First-principles data

Hf2PtSe4TeS in Cm
functional: r²SCAN+rVV10
formation energy: -1.12 eV/atom

MoTiSi4 in C2/m
functional: PET-MAD-S 1.6 (machine-learned potential)
volume: 13.9 Å³/atom

CaMgPt2Al in I-4m2
functional: LDA
remark: doubtful: it includes the strain energy of another functional's geometry
formation energy: -0.89 eV/atom

Zn3Zr in P63/mmc, neutral zinc-site vacancy (V_Zn), Zn-rich limit, 24-atom supercell
functional: mBEEF
remark: doubtful: it includes the strain energy of another functional's geometry
formation energy: 1.54 eV

Cu3PtYLa3 in Pmm2
functional: r2SCAN
bulk modulus: 59 GPa

BiRaO2I in Cmcm, tellurium-on-iodine substitution (Te_I), substitution level 1/8
functional: SOGGA
net spin moment of the cell: 1 μB

BiAuCa in Cmc21, silicon-on-bismuth substitution (Si_Bi), substitution level 1/8
functional: HSE06
density of states within about 0.4 eV of the Fermi level: 0.130 states/eV per atom

vanadium diselenide (VSe2) in R3m, 2D sheet, 3-layer-thick film
functional: r²SCAN+D3(BJ)
remark: doubtful
electron affinity: 5.25 eV

Mn2InBiO6 in R3, antimony-on-bismuth substitution (Sb_Bi), substitution level 1/4
functional: PBEsol+DMFT
largest lasting moment of a d shell in the paramagnet: 4.806 μB
largest instantaneous moment of a d shell: 4.825 μB

Al2GaCuIr2Ti3 (010) surface in Amm2, 18.6 Å thick film
functional: PBEsol
surface energy: 2.60 J/m2

InNi4Ca2Sb3 in P-4m2, neutral nickel-site vacancy (V_Ni) (site 1 of 3), 30-atom supercell, elemental reference states
functional: r²SCAN+rVV10
formation energy: 0.33 eV

Au3Rb2CsSbAs in Cm
functional: AM05
volume: 32.7 Å³/atom

ordered MnAl1.5Ga1.5 in C222
functional: PBEsol
remark: doubtful: two programs disagree under PBEsol
bulk modulus: 116 GPa

zircon-type LuVO4 in I41/amd, S substituting for O, 1 in 24
functional: PBEsol
substitution energy: 3.95 eV

TiAgCu4 in F-43m, Au substituting for Cu, 1 in 16
functional: r2SCAN
substitution energy: 0.02 eV

IrCo2Al4 in R-3m
functional: HSE06
remark: doubtful: it includes the strain energy of another functional's geometry
formation energy: -0.50 eV/atom